Task: estimate the sX-LDA result for HgZn3Mg2O6 (space group C2) (remark: doubtful: it includes the strain energy of another functional's geometry).
Answer: mixing energy relative to Mg5HgO6 and Zn5HgO6 in the C2/m structure -0.268 meV per atom

Task: estimate the GGA-PBEsol result for HgZnMg4O6 (space group C2/m) (remark: doubtful: the cell and its end members may not have kept one structure).
Answer: mixing energy relative to Mg5HgO6 and Zn5HgO6 in the C2/m structure -4.423 meV per atom